DFT results

Crystal	System	Method	Remark	Result
single gas-phase pair of neutral B and I atoms	lowest electronic state found, the interaction energy over the bare nuclei's repulsion	scalar-relativistic r2SCAN	not checked against measurements	screening function Φ(R = 0.5 Å) 0.0787; screening function Φ(R = 0.6 Å) 0.0551; screening function Φ(R = 0.7 Å) 0.0390; screening function Φ(R = 0.8 Å) 0.0283; screening function Φ(R = 0.9 Å) 0.0210; screening function Φ(R = 1 Å) 0.0156
an isolated pair of neutral Mg and Y atoms	lowest electronic state found, the interaction energy over the bare nuclei's repulsion	scalar-relativistic r2SCAN	not checked against measurements	screening function Φ(R = 1.1 Å) 0.0112; screening function Φ(R = 1.2 Å) 0.00851; screening function Φ(R = 1.3 Å) 0.00640; screening function Φ(R = 1.4 Å) 0.00482; screening function Φ(R = 1.5 Å) 0.00366; screening function Φ(R = 1.6 Å) 0.00282
an isolated pair of neutral Ar and Mo atoms	lowest electronic state found, the interaction energy over the bare nuclei's repulsion	scalar-relativistic r2SCAN	not checked against measurements	screening function Φ(R = 3.25 Å) 1.42e-05; screening function Φ(R = 3.5 Å) 4.19e-06
single gas-phase pair of neutral Li and Ag atoms	lowest electronic state found, the interaction energy over the bare nuclei's repulsion	scalar-relativistic r2SCAN	not checked against measurements	screening function Φ(R = 1.4 Å) 0.00265; screening function Φ(R = 1.5 Å) 0.00150; screening function Φ(R = 1.6 Å) 0.000603; screening function Φ(R = 1.8 Å) -0.000653; screening function Φ(R = 2 Å) -0.00143
single gas-phase pair of neutral P and K atoms	lowest electronic state found, the interaction energy over the bare nuclei's repulsion	scalar-relativistic r2SCAN	not checked against measurements	screening function Φ(R = 0.15 Å) 0.370; screening function Φ(R = 0.2 Å) 0.283; screening function Φ(R = 0.25 Å) 0.224; screening function Φ(R = 0.3 Å) 0.185; screening function Φ(R = 0.35 Å) 0.153; screening function Φ(R = 0.4 Å) 0.124
single gas-phase pair of neutral Na and Mg atoms	lowest electronic state found, the interaction energy over the bare nuclei's repulsion	scalar-relativistic r2SCAN	not checked against measurements	screening function Φ(R = 1.4 Å) 0.00631; screening function Φ(R = 1.5 Å) 0.00521; screening function Φ(R = 1.6 Å) 0.00439; screening function Φ(R = 1.8 Å) 0.00319; screening function Φ(R = 2 Å) 0.00218; screening function Φ(R = 2.2 Å) 0.00136
single gas-phase pair of neutral Ni and Mo atoms	lowest electronic state found, the interaction energy over the bare nuclei's repulsion	scalar-relativistic r2SCAN	not checked against measurements	screening function Φ(R = 0.6 Å) 0.0358; screening function Φ(R = 0.7 Å) 0.0224; screening function Φ(R = 0.8 Å) 0.0144; screening function Φ(R = 0.9 Å) 0.00950; screening function Φ(R = 1 Å) 0.00634; screening function Φ(R = 1.1 Å) 0.00421
single gas-phase pair of neutral Zr and Cd atoms	lowest electronic state found, the interaction energy over the bare nuclei's repulsion	scalar-relativistic r2SCAN	not checked against measurements	screening function Φ(R = 0.3 Å) 0.122; screening function Φ(R = 0.35 Å) 0.0980; screening function Φ(R = 0.4 Å) 0.0777; screening function Φ(R = 0.45 Å) 0.0619; screening function Φ(R = 0.5 Å) 0.0503; screening function Φ(R = 0.6 Å) 0.0347
single gas-phase pair of neutral He and Ga atoms	lowest electronic state found, the interaction energy over the bare nuclei's repulsion	scalar-relativistic r2SCAN	not checked against measurements	screening function Φ(R = 1.3 Å) 0.00566; screening function Φ(R = 1.4 Å) 0.00428; screening function Φ(R = 1.5 Å) 0.00328; screening function Φ(R = 1.6 Å) 0.00253; screening function Φ(R = 1.8 Å) 0.00153; screening function Φ(R = 2 Å) 0.000925
an isolated pair of neutral Li and Hf atoms	lowest electronic state found, the interaction energy over the bare nuclei's repulsion	scalar-relativistic r2SCAN	not checked against measurements; lacks spin-orbit coupling, which matters here	screening function Φ(R = 1.3 Å) 0.00377; screening function Φ(R = 1.4 Å) 0.00278; screening function Φ(R = 1.5 Å) 0.00209; screening function Φ(R = 1.6 Å) 0.00159; screening function Φ(R = 1.8 Å) 0.000858; screening function Φ(R = 2 Å) 0.000308
single gas-phase pair of neutral S and Cd atoms	lowest electronic state found, the interaction energy over the bare nuclei's repulsion	scalar-relativistic r2SCAN	not checked against measurements	screening function Φ(R = 1.2 Å) 0.00499; screening function Φ(R = 1.3 Å) 0.00350; screening function Φ(R = 1.4 Å) 0.00241; screening function Φ(R = 1.5 Å) 0.00159; screening function Φ(R = 1.6 Å) 0.000987; screening function Φ(R = 1.8 Å) 0.000231
an isolated pair of neutral Mn and Ru atoms	lowest electronic state found, the interaction energy over the bare nuclei's repulsion	scalar-relativistic r2SCAN	not checked against measurements	screening function Φ(R = 1.2 Å) 0.00253; screening function Φ(R = 1.3 Å) 0.00150; screening function Φ(R = 1.4 Å) 0.000842; screening function Φ(R = 1.5 Å) 0.000429; screening function Φ(R = 1.6 Å) 0.000172; screening function Φ(R = 1.8 Å) -6.03e-05
single gas-phase pair of neutral Na and Ti atoms	lowest electronic state found, the interaction energy over the bare nuclei's repulsion	scalar-relativistic r2SCAN	not checked against measurements	screening function Φ(R = 0.4 Å) 0.123; screening function Φ(R = 0.45 Å) 0.0988; screening function Φ(R = 0.5 Å) 0.0797; screening function Φ(R = 0.6 Å) 0.0537
single gas-phase pair of neutral O and Kr atoms	lowest electronic state found, the interaction energy over the bare nuclei's repulsion	scalar-relativistic r2SCAN	not checked against measurements	screening function Φ(R = 1 Å) 0.0103; screening function Φ(R = 1.1 Å) 0.00651; screening function Φ(R = 1.2 Å) 0.00407; screening function Φ(R = 1.3 Å) 0.00252; screening function Φ(R = 1.4 Å) 0.00157; screening function Φ(R = 1.5 Å) 0.00100
single gas-phase pair of neutral Br and Ta atoms	lowest electronic state found, the interaction energy over the bare nuclei's repulsion	scalar-relativistic r2SCAN	not checked against measurements	screening function Φ(R = 0.8 Å) 0.0113; screening function Φ(R = 0.9 Å) 0.00786; screening function Φ(R = 1 Å) 0.00552
single gas-phase pair of neutral Se and Sr atoms	lowest electronic state found, the interaction energy over the bare nuclei's repulsion	scalar-relativistic r2SCAN	not checked against measurements	screening function Φ(R = 0.7 Å) 0.0241; screening function Φ(R = 0.8 Å) 0.0168; screening function Φ(R = 0.9 Å) 0.0122; screening function Φ(R = 1 Å) 0.00906; screening function Φ(R = 1.1 Å) 0.00670; screening function Φ(R = 1.2 Å) 0.00491